When interstitial C at the asymmetric 48.9° grain boundary (1 -4 0)/(-10 -2 7) (Σ51) in bcc Mo (site ranked 3 of 123 from the most stable by a learned potential, 0.81 solute atoms per nm²) is calculated with DFT-PBEsol (remark: not checked against measurements), the binding energy relative to the solute's most stable bulk Mo site, negative when bound is -2.31 eV.